Calculations on a T-phase (P42/nmc) HfO₂ (101) film with 3 layers of metal ions and vacuum on both sides (Miller indices refer to a 3.6 × 3.6 × 5.2 Å cell, 4 O per 45 Å² cell on each surface replaced by 2 F each) with r2SCAN+rVV10 (remark: not checked against measurements; it may have no barrier to the lower form; only metastable) yield a surface stress f along the 7.13 Å cell axis (f > 0 for tension) of -3.25 N/m, a surface stress ⊥ 7.13 Å cell edge (+ tensile, − compressive) of -3.17 N/m and an absolute off-diagonal component of the surface stress tensor, with one axis along the 7.13 Å cell edge of 0.02 N/m.